terbium ytterbium sulfide TbYbS3 [Cmcm]
functional: r²SCAN
total magnetic moment without the Tb 4f contribution: 0.00 μB per formula unit

rubidium cerium terbium sulfide Rb4Ce3TbS8 [R-3m]
functional: r²SCAN+rVV10
total magnetic moment without the Tb 4f contribution: 0.00 μB per formula unit

cerium terbium yttrium nitride CeTb2YN4 [P2/m]
functional: r²SCAN
total magnetic moment without the Tb 4f contribution: 0.53 μB per formula unit
magnetisation without the terbium 4f contribution: 0.051 T
percentage spin polarisation at EF without the 4f moments of Tb: 71

GdTbAg2S4 [Cmm2]
functional: r²SCAN
total magnetic moment without the Tb 4f contribution: 0.00 μB per formula unit